When In$_{2}$Rh$_{3}$Tb in P$\bar{3}$m1 is calculated with r2SCAN (remark: 4f moments left out), the magnetic moment is 0.0 μB per atom.
When In$_{15}$O$_{24}$Sn in R$\bar{3}$ is calculated with r2SCAN, the magnetic moment is 0.0 μB per atom.